At the r²SCAN shifted to the HSE06 gap level, CuCdVO4 (Cmcm) shows a calculated blueshift of the absorption onset from the bandgap of 0.09 eV, an E_onset (direct absorption, α = 10/μm) of 2.61 eV, a direct absorption coefficient at 589 nm of 0.00 per μm and an ideal solar cell efficiency η (thickness L = 0.5 μm, direct absorption) of 13.1 %.
At the r²SCAN shifted to the HSE06 gap level, LaMg3P3 (P63/mmc) shows a calculated blueshift of the absorption onset from the bandgap of 0.63 eV, an E_onset (direct absorption, α = 10/μm) of 2.43 eV, a direct absorption coefficient at 589 nm of 1.7 per μm and an ideal solar cell efficiency η (thickness L = 0.5 μm, direct absorption) of 14.5 %.
At the r²SCAN+U shifted to the HSE06 gap level, triclinic Mn2(CO3)3 (manganese(III) carbonate) (P1) shows a calculated blueshift of the absorption onset from the bandgap of 0.09 eV, an E_onset (direct absorption, α = 10/μm) of 2.52 eV, a direct absorption coefficient at 589 nm of 0.00 per μm and an ideal solar cell efficiency η (thickness L = 0.5 μm, direct absorption) of 13.3 %.
According to r²SCAN shifted to the HSE06 gap, hexagonal Au7P10I (P-62m) has a calculated blueshift of the absorption onset from the bandgap of 0.38 eV, an E_onset (direct absorption, α = 10/μm) of 1.86 eV, a direct absorption coefficient at 589 nm of 17 per μm and an ideal solar cell efficiency η (thickness L = 0.5 μm, direct absorption) of 24.4 %.
According to r²SCAN+U shifted to the HSE06 gap, tetragonal FeNb2O6 (iron(II) niobate) (P4_2/mnm) has a calculated blueshift of the absorption onset from the bandgap of 0.49 eV, an E_onset (direct absorption, α = 10/μm) of 3.02 eV, a direct absorption coefficient at 589 nm of 0.34 per μm and an ideal solar cell efficiency η (thickness L = 0.5 μm, direct absorption) of 14.4 %.
According to r²SCAN+U shifted to the HSE06 gap, monoclinic BaYCr2O8 (C2) has a calculated blueshift of the absorption onset from the bandgap of 0.04 eV, an E_onset (direct absorption, α = 10/μm) of 1.83 eV, a direct absorption coefficient at 589 nm of 13 per μm and an ideal solar cell efficiency η (thickness L = 0.5 μm, direct absorption) of 17.2 %.
At the r²SCAN+rVV10 shifted to the HSE06 gap level, monoclinic Ta2SiTe4 (P2_1/c) shows a calculated blueshift of the absorption onset from the bandgap of 0.35 eV, an E_onset (direct absorption, α = 10/μm) of 0.74 eV, a direct absorption coefficient at 589 nm of 26 per μm and an ideal solar cell efficiency η (thickness L = 0.5 μm, direct absorption) of 3.9 %.
According to r²SCAN shifted to the HSE06 gap, SmTbY2N4 (P2/m) (remark: 4f levels left out) has a calculated blueshift of the absorption onset from the bandgap of 0.28 eV, an E_onset (direct absorption, α = 10/μm) of 1.32 eV, a direct absorption coefficient at 589 nm of 21 per μm and an ideal solar cell efficiency η (thickness L = 0.5 μm, direct absorption) of 23.6 %.